[HSE06 on r2SCAN geometries] amorphous InGaZnO4 of low density (5.53 g/cm³), O atom (bonded to 2 In, 1 Ga and 1 Zn; to 1 In, 1 Ga and 1 Zn without the defect; 2.64 Å from the defect) at an O vacancy holding one H (charge +1; as H on metal; the missing O was bonded to 2 In and 1 Ga; nearest metals Ga at 2.0 Å, In at 2.1 Å, In at 2.7 Å, Ga at 3.0 Å and Zn at 3.3 Å) (remark: such values missed their lab check; a learned potential made the glass): ¹⁷O QCC (C_Q) = -2.73 MHz
[r2SCAN meta-GGA] amorphous In-Ga-Zn oxide (In:Ga:Zn = 3:1:2), O atom (bonded to 2 In and 1 Ga; 2.96 Å from the defect) at an O vacancy holding two H (charge +2; as one H on metal and a hydroxyl; the missing O was bonded to 4 In; nearest metals In at 2.0 Å, In at 2.2 Å, In at 2.3 Å, In at 2.5 Å and Ga at 3.5 Å) (remark: such values missed their lab check; a learned potential made the glass; includes a lasting rearrangement of the glass): ¹⁷O QCC (C_Q) = 4.54 MHz, EFG tensor asymmetry = 0.20
[HSE06 on r2SCAN geometries] amorphous InGaO_x (In/Ga = 3/1), O atom (bonded to 2 In and 1 Ga; to 3 In and 1 Ga without the defect; 1.94 Å from the defect) at an O vacancy (charge +2; the missing O was bonded to 4 In; nearest metals In at 2.0 Å, In at 2.2 Å, In at 2.3 Å, In at 3.0 Å and Ga at 3.2 Å) (remark: such values missed their lab check; a learned potential made the glass): ¹⁷O QCC (C_Q) = 3.94 MHz
[LAK on r2SCAN geometries] amorphous InGaO_x (In/Ga = 2/1), O atom (bonded to 3 In and 1 Ga at 1.95 to 2.40 Å), undefected host, quenched structure no. 1 (remark: such values missed their lab check; a learned potential made the glass; the sign means little, as η is near 1): ¹⁷O QCC (C_Q) = -2.67 MHz
[r2SCAN meta-GGA] amorphous InGaO_x (In/Ga = 1/5), O atom (bonded to 2 In and 2 Ga at 1.95 to 2.28 Å), undefected host, quenched structure no. 1 (remark: such values missed their lab check; a learned potential made the glass; the sign means little, as η is near 1): ¹⁷O QCC (C_Q) = 1.95 MHz, EFG tensor asymmetry = 0.97
[r2SCAN meta-GGA] a-In–Ga–Zn–O with cation ratio In:Ga:Zn = 10:1:1, O atom (bonded to 2 In and 1 Zn; 1.83 Å from the defect) at interstitial H (charge -1; as a hydroxyl; nearest metals In at 2.5 Å, In at 2.8 Å, In at 2.8 Å, Ga at 2.8 Å and Zn at 2.9 Å) (remark: such values missed their lab check; a learned potential made the glass; it may ionize in a larger cell; metals trap two of the electrons, and in HSE06 such forms are almost never as stable as charge +1; includes a lasting rearrangement of the glass): ¹⁷O QCC (C_Q) = -3.56 MHz, EFG tensor asymmetry = 0.85
[r2SCAN meta-GGA] amorphous Ga2O3 (a-Ga2O3), O atom (bonded to 3 Ga at 1.82 to 1.93 Å), undefected host, quenched structure no. 2 (remark: such values missed their lab check; a learned potential made the glass): ¹⁷O QCC (C_Q) = 6.43 MHz, EFG tensor asymmetry = 0.17
[HSE06 on r2SCAN geometries] a-In–Ga–Zn–O with cation ratio In:Ga:Zn = 1:3:6, O atom (bonded to 1 In, 1 Ga and 1 Zn; to 1 In, 1 Ga and 2 Zn without the defect; 3.60 Å from the defect) at an O vacancy (charge +2; the missing O was bonded to 1 Ga and 3 Zn; nearest metals Zn at 2.2 Å, Ga at 2.5 Å, Zn at 2.6 Å, Zn at 2.7 Å and Zn at 3.4 Å) (remark: such values missed their lab check; a learned potential made the glass): ¹⁷O QCC (C_Q) = 4.81 MHz
[LAK on r2SCAN geometries] amorphous In-Zn oxide (In:Zn = 1:5), O atom (bonded to 1 In and 3 Zn; 2.80 Å from the defect) at an O vacancy holding one H (charge +1; as H on metal; the missing O was bonded to 4 Zn; nearest metals Zn at 1.8 Å, Zn at 1.8 Å, Zn at 2.4 Å, Zn at 2.9 Å and Zn at 3.1 Å) (remark: such values missed their lab check; a learned potential made the glass; the sign means little, as η is near 1): ¹⁷O QCC (C_Q) = 1.05 MHz
[LAK on r2SCAN geometries] amorphous In-Ga-Zn oxide (In:Ga:Zn = 1:1:2), O atom (bonded to 1 In, 1 Ga and 2 Zn at 1.88 to 2.33 Å), defect-free, quenched sample 4 (remark: such values missed their lab check; a learned potential made the glass): ¹⁷O QCC (C_Q) = -2.75 MHz
[r2SCAN meta-GGA] amorphous InZnO_x (In/Zn = 2/1), O atom (bonded to 4 In at 2.12 to 2.40 Å), undefected host, quenched structure no. 2 (remark: such values missed their lab check; a learned potential made the glass): ¹⁷O QCC (C_Q) = 2.98 MHz, EFG tensor asymmetry = 0.25
[HSE06 on r2SCAN geometries] a-In–Ga–Zn–O with cation ratio In:Ga:Zn = 2:2:1, O atom (bonded to 2 In, 1 Ga and 1 Zn at 1.93 to 2.24 Å), undefected host, quenched structure no. 6 (remark: such values missed their lab check; a learned potential made the glass): ¹⁷O QCC (C_Q) = -3.00 MHz